Computed values

With PBEsol on r2SCAN geometries, we obtain for Sb on Si's site at the coherent twin boundary on (111) in SiC (space group F-43m) (a rotation twin, charge +1) (remark: not checked against measurements) a dopant segregation energy at the site closest to the fault plane, taken from the side of the polar fault with the lower dopant energy, negative values meaning segregation is favored of 0.083 eV and a minimum segregation energy over sites near the planar fault, for the side of the polar fault on which the defect has the lower energy, negative if bound to the fault of 0.000 eV.
With r²SCAN, we obtain for Sn substituting for Mo at the (112) coherent twin boundary in Mo (space group Im-3m) (remark: not checked against measurements) an E_seg at the site nearest the fault plane, negative for binding of -0.223 eV.